{"compound": "amorphous In-Zn mixed oxide with a molar In-to-Zn ratio of 1:1", "system": "non-defective", "method": "LAK ΔSCF on r2SCAN geometries", "remark": "such values missed their lab check; a learned potential made the glass", "ensemble-mean change over 7 quenched samples in the average O 1s minus In 3d binding-energy separation relative to crystalline In₂O₃ [eV]": -0.07, "shift in mean E_B(O 1s) − E_B(In 3d) with respect to crystalline In₂O₃, lowest of 7 quenched samples [eV]": -0.14, "maximum over 7 quenched samples of the change in the average O 1s minus In 3d binding-energy separation relative to crystalline In₂O₃ [eV]": 0.00, "1 × standard deviation of the change in the average binding-energy difference, O 1s minus In 3d, over 7 melt-quenched models [eV]": 0.05, "ensemble-mean change over 7 quenched samples in the average O 1s minus Zn 2p binding-energy separation relative to crystalline ZnO [eV]": -0.53, "shift in mean E_B(O 1s) − E_B(Zn 2p) with respect to crystalline ZnO, lowest of 7 quenched samples [eV]": -0.59}
{"compound": "amorphous InGaZnO4 (cooled at 3 K/ps)", "system": "defect-free, quenched sample 6", "method": "HSE06 ΔSCF on r2SCAN geometries", "remark": "such values missed their lab check; a learned potential made the glass", "change in the mean O 1s − In 3d binding energy difference relative to crystalline In₂O₃ [eV]": 0.09, "shift in the mean binding-energy separation (O 1s minus Ga 2p) with respect to crystalline β-Ga₂O₃ [eV]": -0.29, "change in the mean O 1s − Zn 2p binding energy difference relative to crystalline ZnO [eV]": -0.34}